First-principles data

According to DFT-r2SCAN, MgPd5Au6 [Cmmm] has a ΔHf of -0.26 eV per atom.